crystal; space group; method; result
C₁₂H₂₈Cd₃N₃₀O₂; No. 5; r2SCAN+rVV10; stiffness coefficient c46 -0.3 GPa
ScTi₅; No. 15; r2SCAN; enthalpy of formation 0.1 eV per atom
Ti₂Co₃Ge₂; No. 160; r2SCAN; "Ti 3d orbital occupancy per atom 2.9; Ti 3d-band center vs. E_F (occupied states) -2.33 eV; Co 3d orbital occupancy per atom 8.0; Co 3d-band center vs. E_F (occupied states) -2.09 eV; Ge 4s orbital occupancy per atom 1.4; Ge 4s-band center vs. E_F (occupied states) -9.66 eV"
CaCuIn₅; No. 123; r2SCAN; "imaginary part of the interband dielectric function at 0.5 eV 76; imaginary part of the interband dielectric function at 0.75 eV 54; imaginary part of the interband dielectric function at 1 eV 41; imaginary part of the interband dielectric function at 1.25 eV 35; imaginary part of the interband dielectric function at 1.5 eV 35; imaginary part of the interband dielectric function at 2 eV 21"
NiCu₃Ga₂; No. 12; r2SCAN; "450 nm reflectance 54 %; 550 nm reflectance 57 %; 633 nm reflectance 58 %; 650 nm reflectance 59 %"
ordered Hf₀.₂₅Zr₀.₂₅Ti₀.₅N; No. 10; r2SCAN; stiffness coefficient c46 33.0 GPa
MgZnS2; R3m; r2SCAN; "mean Bader charge on magnesium atoms 1.67 e; mean Bader charge on zinc atoms 0.97 e; mean Bader charge on sulfur atoms -1.32 e"
C12H16BrNO3; P-1; r2SCAN+rVV10; "effective electron mass along a direction 3° from [010] 2.4 m₀; electron effective mass along a direction 23° from [11̄1] 14 m₀; electron effective mass along a direction 16° from [101̄] 24 m₀"